Simulation summary

Calculations on Fe on Ga's site at the threading edge (a-type) dislocation in GaN (space group P63mc) (Burgers vector 1/3⟨11-20⟩, line along [0001], glide plane (1-100), core structure: 8 ring, one defect per 10.4 Å of line) with r²SCAN yield a distance from Fe to its nearest atom (at the core, charge 0) of 1.82 Å, a Löwdin charge of Fe (at the core, charge 0) of 1.46 e, a Hirshfeld moment of Fe (at the core, charge 0) of 3.71 μB, a distance of its best site from the core's centre (charge 0) of 0.4 Å and an excess Voronoi volume of its best site in the clean core (charge 0) of 6.8 %.